Simulation summary

- CHf2N(10-14) surface (R-3m, No. 166), terminated by CHf2N over CHf2N: r²SCAN tensile surface stress τ averaged over in-plane directions 3.4 N/m
- INaO6Pb2(001) surface (P21/c, No. 14), terminated by Pb over O: r²SCAN tensile surface stress τ averaged over in-plane directions 0.8 N/m